{"compound": "polar orthorhombic (Pca21) ZrO2 with Ba on 6.25% of the cation sites and compensating vacancies on 3.12% of the O sites", "system": "(001) film at -2% biaxial strain, one quasi-random Zr30Ba2O62 cell", "method": "r2SCAN+rVV10", "mean Z* of Ba [e]": 2.87, "mean Z* of Zr [e]": 5.33, "mean Z* of O [e]": -2.67}
{"compound": "tetragonal (P42/nmc) HfO2 with Ba on 6.25% of the cation sites and compensating vacancies on 3.12% of the O sites", "system": "clamped to the polar phase's (001) plane at 0% biaxial strain, in its own lowest orientation, one quasi-random Hf30Ba2O62 cell", "method": "r2SCAN+rVV10", "remark": "the tetragonal cell is distorted, and is tetragonal only on average", "mean Z* of Ba [e]": 2.84, "mean Z* of Hf [e]": 5.18, "mean Z* of O [e]": -2.60}